Computed values

tetragonal Zr2Cu, after r2SCAN structural relaxation | LAK (remark: the lattice has imaginary phonons at 295 K in one or more functionals) | mean Fermi velocity vF 4.78 ×10⁵ m/s
Y4RuCd (space group F-43m), r2SCAN structure | LAK | mean Fermi velocity vF 1.23 ×10⁵ m/s
Li2AuTl (space group F-43m), after r2SCAN structural relaxation | LAK (remark: the lattice has imaginary phonons at 295 K in one or more functionals) | mean Fermi velocity vF 11.2 ×10⁵ m/s
NaSn5 (space group P-42_1m), after r2SCAN structural relaxation | r²SCAN | mean Fermi velocity vF 11.9 ×10⁵ m/s
La10Si8O3 (space group P6/mmm), after r2SCAN structural relaxation | HSE | mean Fermi velocity vF 3.40 ×10⁵ m/s
Zr2Ni7 (space group C2/m), r2SCAN structure, axes a < c < b | r²SCAN + spin-orbit coupling | mean Fermi velocity vF 2.81 ×10⁵ m/s
La3Ni4Si4 (space group Immm), crystal structure from r²SCAN, cell edges a, b, c in order of increasing length | r²SCAN + spin-orbit coupling | mean Fermi velocity vF 3.40 ×10⁵ m/s
BaAu5 (space group P6/mmm), after r2SCAN structural relaxation | GGA-PBEsol | mean Fermi velocity vF 7.72 ×10⁵ m/s
Sc2RuSi2 (space group C2/m), r2SCAN structure, axes b < c < a | r²SCAN + spin-orbit coupling | mean Fermi velocity vF 2.47 ×10⁵ m/s
B2 ZrRu (space group Pm-3m), r2SCAN structure | r²SCAN | mean Fermi velocity vF 8.13 ×10⁵ m/s
Zr9Ni11 (space group I4/m), after r2SCAN structural relaxation | HSE | mean Fermi velocity vF 3.21 ×10⁵ m/s
Ni5Ga3 (space group Cmmm), r2SCAN structure, axes c < a < b | r²SCAN + spin-orbit coupling | mean Fermi velocity vF 4.35 ×10⁵ m/s